Calculated properties

PBEsol run on Si: silicon with 1 Cu and 1 Li added, in charge state +1, structure 8d0639 finished: E_rel (start = 0) = -0.92 eV